1. 3-layer stack of α-In2Se3-type In2S3 (fourfold side down) in AbBcA BaAcB AbBcA stacking, stacking sequence read from the bottom up, capital letters denote anions: rev-vdW-DF2 (remark: not checked against measurements; rough, as the gap is nearly or fully closed) interlayer distance between the facing atomic planes of layers 1 and 2 from the bottom 2.914 angstrom, interlayer distance between the facing atomic planes of layers 2 and 3 from the bottom 2.912 angstrom
2. GaSe, 4 layers, AbbA CaaC AccA CbbC stacking order, stacking sequence read from the bottom up, capital letters denote anions: r2SCAN+rVV10 interlayer distance between the facing atomic planes of layers 1 and 2 from the bottom 3.310 angstrom, interlayer distance between the facing atomic planes of layers 2 and 3 from the bottom 3.329 angstrom, interlayer distance between the facing atomic planes of layers 3 and 4 from the bottom 3.310 angstrom
3. 4L GaS (AbbA BccB CaaC AccA stacking), stacking sequence read from the bottom up, capital letters denote anions: r2SCAN+rVV10 interlayer distance between the facing atomic planes of layers 1 and 2 from the bottom 3.188 angstrom, interlayer distance between the facing atomic planes of layers 2 and 3 from the bottom 3.182 angstrom, interlayer distance between the facing atomic planes of layers 3 and 4 from the bottom 3.209 angstrom
4. 5-layer stack of InSe in AbbA CaaC AbbA BccB CaaC stacking, stacking sequence read from the bottom up, capital letters denote anions: optB86b-vdW (remark: not checked against measurements; sensitive to the choice of valence shells) interlayer distance between the facing atomic planes of layers 1 and 2 from the bottom 3.016 angstrom, interlayer distance between the facing atomic planes of layers 2 and 3 from the bottom 3.012 angstrom, interlayer distance between the facing atomic planes of layers 3 and 4 from the bottom 3.012 angstrom, interlayer distance between the facing atomic planes of layers 4 and 5 from the bottom 3.015 angstrom
5. 6-layer stack of BN in Ab Ca Bc Ca Ab Bc stacking, stacking sequence read from the bottom up, capital letters denote anions: rev-vdW-DF2 (remark: not checked against measurements) interlayer distance between the facing atomic planes of layers 1 and 2 from the bottom 3.272 angstrom, interlayer distance between the facing atomic planes of layers 2 and 3 from the bottom 3.258 angstrom, interlayer distance between the facing atomic planes of layers 3 and 4 from the bottom 3.257 angstrom, interlayer distance between the facing atomic planes of layers 4 and 5 from the bottom 3.261 angstrom, interlayer distance between the facing atomic planes of layers 5 and 6 from the bottom 3.272 angstrom
6. 4-layer stack of WSi2N4 in AbBcBbA CaAbAaC AbBcBbA BcCaCcB stacking, stacking sequence read from the bottom up, capital letters denote anions: rev-vdW-DF2 (remark: not checked against measurements) interlayer distance between the facing atomic planes of layers 1 and 2 from the bottom 2.996 angstrom, interlayer distance between the facing atomic planes of layers 2 and 3 from the bottom 2.996 angstrom, interlayer distance between the facing atomic planes of layers 3 and 4 from the bottom 2.997 angstrom